* Li2ZrTeO6 in R-3: r2SCAN meta-GGA calculated direct band gap 3.96 eV
* Li3TlF6 in R3: HSE06 hybrid DFT calculated direct band gap 5.30 eV
* BiBrCl2 in Pnma: HSE06 hybrid DFT calculated direct band gap 4.10 eV
* arsenopyrite-type RuSbS: HSE06 hybrid DFT calculated direct band gap 1.72 eV
* BiAl2Se4 in P4/nnc: HSE06 hybrid DFT calculated direct band gap 3.06 eV
* RbUO3Cl in C2/m: HSE06 hybrid DFT calculated direct band gap 3.82 eV
* Rb2S2 in P-62m: HSE06 hybrid DFT calculated direct band gap 2.82 eV
* LiZn2GaO4 in I-42m: HSE06 hybrid DFT calculated direct band gap 3.58 eV, ρ 4.95 g/cc, decomposition energy (negative if stable) 14 meV/atom